Simulation summary

| crystal | case | method | remark | result |
|---|---|---|---|---|
| silicon | defect pair of a substitutional Au dopant and a vanadium interstitial defect, charge +2, spin 1, about C2v symmetry, nucleus: Si with 4 Si at 2.34 to 2.35 Å, 4.8 Å from the atom with the most spin, mean of 2 alike | PBEsol on HSE06 geometries | - | N↑ − N↓ in the atom's Voronoi cell 0.021 electrons |
| the reaction WO2Cl2(g) + 3 H2(g) → W(s) + 2 HCl(g) + 2 H2O(g) | - | ωB97M-V with measured sublimation enthalpies | this method missed its lab check | reaction enthalpy ΔH at T = 298 K -0.25 eV |